a single Ru adatom on Cu(100) with Pb in a quarter of its top layer was studied in RPBE (remark: the same calculation in r2SCAN+rVV10 missed its lab check on metal adatoms; the adatom is metastable, as it's lower once it enters or rearranges the surface; the added element's arrangement is assumed), where its E$_{ad}$, free-atom reference (negative for exothermic adsorption) equals -3.009 eV.